[PBEsol] TiAg2Al (P4mm): Debye temperature from elastic constants = 335.5 K
[PET-OMAD-S (machine-learned potential)] Pt2TeS (Fmmm, No. 69): Debye temperature from elastic constants = 163.8 K
[PBEsol] PtPb (P63/mmc): Debye temperature from elastic constants = 181.7 K
[PBEsol] CsLiF2 (P4/mmm): Debye temperature from elastic constants = 240.1 K